r2SCAN+rVV10 predicts that Ni2Sb2Se5 (P3m1, no. 156) has a volume of 21.9 Å³/atom.

r2SCAN+U gives CrAuCuO5 (Cmmm, no. 65) a volume of 11.8 Å³/atom.